Simulation summary

MoNi (No. 123), lattice fixed to that of MoIr / HISS (remark: doubtful: the cells may be in different spin or electronic states, so their differences needn't come from the stated change) / density of states within about 0.2 eV of the Fermi energy: 0.501 states/eV per atom
CoNi3Fe2 (No. 10) / DFT-PBEsol / density of states within about 0.2 eV of the Fermi energy: 0.751 states/eV per atom / spin polarisation near the Fermi level: -53.48 % / arithmetic mean of the Voigt and Reuss shear moduli: 108.2 GPa / aggregate Young's modulus Y (VRH): 279.1 GPa / maximum atom-resolved spin moment: 2.610 μ_B / Poisson's ratio from the Hill-averaged bulk and shear moduli: 0.290
HfTaNbC3 (No. 44), -1.5% strain applied along the [100] axis / DFT-PBEsol / density of states within about 0.2 eV of the Fermi energy: 0.299 states/eV per atom / E(ε) − E(0): 4.106 meV per atom / uniaxial stress (tension positive): -7.782 GPa
TiW (No. 129) / DFT-HSE06 / density of states within about 0.2 eV of the Fermi energy: 0.921 states/eV per atom / avg. Fermi velocity v_F: 4.601 10⁵ m/s
AuPd3 (No. 139), lattice fixed to that of AuCu3 / DFT-HSE06 / density of states within about 0.2 eV of the Fermi energy: 0.900 states/eV per atom / avg. Fermi velocity v_F: 3.752 10⁵ m/s
ZnPtAs (No. 216), lattice fixed to that of MgPtAs / SCAN / density of states within about 0.2 eV of the Fermi energy: 0.379 states/eV per atom / avg. Fermi velocity v_F: 7.818 10⁵ m/s
V3Ag (Cmmm) / DFT-r2SCAN / density of states within about 0.2 eV of the Fermi energy: 1.031 states/eV per atom / avg. Fermi velocity v_F: 2.902 10⁵ m/s / free-carrier plasma energy averaged over all directions: 4.922 eV / ρ_0λ averaged over transport directions: 7.876 10⁻¹⁶ Ω m²
Cr2SiMoC4 (No. 156), lattice fixed to that of Ti2SiMoC4 / DFT-r2SCAN / density of states within about 0.2 eV of the Fermi energy: 0.451 states/eV per atom / spin polarisation near the Fermi level: 27.61 % / maximum atom-resolved spin moment: 2.168 μ_B
HfAg (P21/m), on the lattice of HfPd / vdW-DF2 / density of states within about 0.2 eV of the Fermi energy: 1.120 states/eV per atom / avg. Fermi velocity v_F: 2.489 10⁵ m/s
Ba2GaAl (R3m), +1.5% biaxial strain in the (0001) plane / DFT (LDA) / density of states within about 0.2 eV of the Fermi energy: 0.735 states/eV per atom / E(ε) − E(0): 3.655 meV per atom / mean biaxial stress (tension positive): 0.995 GPa
AuZn5 (No. 189) / DFT-HSE06 / density of states within about 0.2 eV of the Fermi energy: 0.145 states/eV per atom
NbMoN (P4/nmm), -2% biaxial strain in the (001) plane / vdW-DF3-opt2 / density of states within about 0.2 eV of the Fermi energy: 0.278 states/eV per atom / E(ε) − E(0): 21.80 meV per atom / mean biaxial stress (tension positive): -14.23 GPa
BaCdPt2Al (No. 119), lattice fixed to that of BaCdPt2In / OFR2 / density of states within about 0.2 eV of the Fermi energy: 0.475 states/eV per atom
ZrTiNi2Ge4 (No. 99), under 5 GPa / DFT-HSE06 / density of states within about 0.2 eV of the Fermi energy: 0.424 states/eV per atom
NiGaO3 (P63/mmc) / DFT (LDA) / density of states within about 0.2 eV of the Fermi energy: 0.261 states/eV per atom / spin polarisation near the Fermi level: 97.72 % / maximum atom-resolved spin moment: 0.727 μ_B
Hf2OS (No. 194), lattice fixed to that of Hf2CS / revTPSS / density of states within about 0.2 eV of the Fermi energy: 0.792 states/eV per atom
SrIrGe2 (No. 166) / DFT-PBEsol / density of states within about 0.2 eV of the Fermi energy: 0.590 states/eV per atom / avg. Fermi velocity v_F: 4.142 10⁵ m/s / arithmetic mean of the Voigt and Reuss shear moduli: 33.55 GPa / aggregate Young's modulus Y (VRH): 88.98 GPa / elastic tensor component C11: 178.3 GPa / elastic tensor component C12: 92.37 GPa
MoCu3Al2 (No. 123) / rSCAN / density of states within about 0.2 eV of the Fermi energy: 0.174 states/eV per atom
Pd8Te (I4/mmm), -2% uniaxial strain along [001] / r²SCAN+SOC / density of states within about 0.2 eV of the Fermi energy: 0.949 states/eV per atom
BaPt2Al2 (No. 139) / DFT (LDA) / density of states within about 0.2 eV of the Fermi energy: 0.436 states/eV per atom
MnAlPb (No. 107) / DFT-PBEsol / density of states within about 0.2 eV of the Fermi energy: 0.665 states/eV per atom / avg. Fermi velocity v_F: 4.446 10⁵ m/s / spin polarisation near the Fermi level: -38.32 % / maximum atom-resolved spin moment: 3.123 μ_B
Ag / LAK / density of states within about 0.2 eV of the Fermi energy: 0.275 states/eV per atom / avg. Fermi velocity v_F: 14.41 10⁵ m/s / free-carrier plasma energy averaged over all directions: 8.984 eV / ρ_0λ averaged over transport directions: 9.026 10⁻¹⁶ Ω m²; vs observed: plasma energy 9 eV
ordered Ti0.2Zr0.8 (No. 87) / TM / density of states within about 0.2 eV of the Fermi energy: 1.484 states/eV per atom
In4SbN3 (No. 221) / DFT-r2SCAN / density of states within about 0.2 eV of the Fermi energy: 0.420 states/eV per atom
PtAu3 (No. 47) / HISS / density of states within about 0.2 eV of the Fermi energy: 0.252 states/eV per atom / avg. Fermi velocity v_F: 11.06 10⁵ m/s
LaSc2Ga3 (No. 123), under biaxial strain of +0.8% in the (001) plane / rev-vdW-DF2 / density of states within about 0.2 eV of the Fermi energy: 0.520 states/eV per atom / E(ε) − E(0): 0.731 meV per atom / mean biaxial stress (tension positive): 0.761 GPa
Sc2CrMn2Fe (C2/m) / DFT-r2SCAN (remark: doubtful) / density of states within about 0.2 eV of the Fermi energy: 0.769 states/eV per atom / spin polarisation near the Fermi level: -52.26 % / maximum atom-resolved spin moment: 3.212 μ_B
YCu3Ge (No. 99) / GAM / density of states within about 0.2 eV of the Fermi energy: 0.620 states/eV per atom
Pt5Mg (No. 123) / OFR2 / density of states within about 0.2 eV of the Fermi energy: 1.207 states/eV per atom
MnNi2Ga (Fm-3m) / r²SCAN+SOC / density of states within about 0.2 eV of the Fermi energy: 0.668 states/eV per atom / maximum atom-resolved spin moment: 3.743 μ_B / maximum absolute m_orb over all atomic sites: 0.029 μ_B; vs observed: ordered moment 3.86 μB (L2_1, for Mn)
Ti4GeC2S (No. 187) / DFT-HSE06 / density of states within about 0.2 eV of the Fermi energy: 0.307 states/eV per atom
Sc2IrNi3 (No. 166) / DFT (LDA) / density of states within about 0.2 eV of the Fermi energy: 0.911 states/eV per atom